DFT results

When an inhibitor layer of N,N-dimethylaniline (bound by PhNMe2 → PhNMe2*) on a-Al₂O₃ with an OH site density of 7.2 sites/nm² (lateral cell area: 1.11 nm²) is calculated with ωB97M-V//r2SCAN+rVV10 (remark: r2SCAN+rVV10 missed its lab check on layers' densities and losses; another form might fill its gaps; one patch of a glass that a learned potential made; the slab has a lower form; this layer may not form), the reaction energy per added molecule (from 0 to 0.9 per nm²) is -1.58 eV.
When an inhibitor layer of 1-hexyne (bound by BuCCH → C6H9* + ½ H2) on clean Cu(111) (lateral cell area: 1.48 nm²) is calculated with rev-vdW-DF2//r2SCAN+rVV10 (remark: r2SCAN+rVV10 missed its lab check on layers' densities and losses), the reaction energy per added molecule (from 0 to 0.7 per nm²) is -0.90 eV, the reaction energy per added molecule (from 0.7 to 1.3 per nm²) is -0.94 eV, the reaction energy per added molecule (from 1.3 to 2 per nm²) is -0.98 eV, the reaction energy per added molecule (from 2 to 2.7 per nm²) is -1.04 eV, the reaction energy per added molecule (from 2.7 to 3.4 per nm²) is -0.79 eV and the reaction energy per added molecule (from 3.4 to 4 per nm²) is -0.70 eV.